AlB3N2As2 in No. 25 by rev-vdW-DF2 => density 3.611 g/cm³, mean distance to the nearest neighbour 1.633 Å, lattice constant a 3.162 Å, lattice constant b 6.274 Å, lattice constant c 5.499 Å, mean distance from the As site to its first shell of neighbours 1.989 Å
CoCuAl2 in Fm-3m by PBE => density 5.866 g/cm³, mean distance to the nearest neighbour 2.531 Å, lattice constant a 5.846 Å, mean distance from the Co site to its 8 nearest neighbours 2.531 Å
AlW3 in Fm-3m by PBEsol => density 15.67 g/cm³, mean distance to the nearest neighbour 2.710 Å, lattice constant a 6.260 Å, mean distance from the Al site to its 8 nearest neighbours 2.710 Å
cubic PbZrO3 in Pm-3m by PBE => density 7.855 g/cm³, mean distance to the nearest neighbour 2.265 Å, lattice constant a 4.184 Å, mean distance from the Zr site to its 6 nearest neighbours 2.092 Å; vs measured: density = 7.9826 g/cm³ (cubic perovskite, 520 K, X-ray density from lattice constant), a = 4.161 Å (cubic perovskite, 520 K)